Simulation summary

## Ta2SrCs2O7 in No. 15
r²SCAN results
high-frequency dielectric constant ε∞: 2.87
wavenumber of the lowest optical phonon at the Γ point: 27 cm⁻¹
ω_max(Γ) with LO–TO splitting: 894 cm⁻¹

## In5LiTe8 in No. 111
r²SCAN results
high-frequency dielectric constant ε∞: 8.42

## Mg3CaCs4F12 in No. 166
r²SCAN results
high-frequency dielectric constant ε∞: 2.22
wavenumber of the lowest optical phonon at the Γ point: 63 cm⁻¹
ω_max(Γ) with LO–TO splitting: 550 cm⁻¹

## MgH2 in No. 146
r²SCAN results
high-frequency dielectric constant ε∞: 3.39
wavenumber of the lowest optical phonon at the Γ point: 200 cm⁻¹
ω_max(Γ) with LO–TO splitting: 1503 cm⁻¹
mean polar phonon frequency: 671 cm⁻¹

## Ca4Si3O11H2 in No. 40
r²SCAN results
high-frequency dielectric constant ε∞: 2.75
wavenumber of the lowest optical phonon at the Γ point: 52 cm⁻¹
ω_max(Γ) with LO–TO splitting: 3767 cm⁻¹
mean polar phonon frequency: 205 cm⁻¹

## Th2Na2P3F in No. 160
r²SCAN results
high-frequency dielectric constant ε∞: 7.78
wavenumber of the lowest optical phonon at the Γ point: 43 cm⁻¹
ω_max(Γ) with LO–TO splitting: 398 cm⁻¹
lowest IR-active phonon frequency: 43 cm⁻¹
Δn(0): 3.18

## Bi2PbTe2Se2 in No. 166
r²SCAN results
high-frequency dielectric constant ε∞: 18.78

## HgCs2O2 in No. 139
r²SCAN results
high-frequency dielectric constant ε∞: 3.10
wavenumber of the lowest optical phonon at the Γ point: 50 cm⁻¹
ω_max(Γ) with LO–TO splitting: 680 cm⁻¹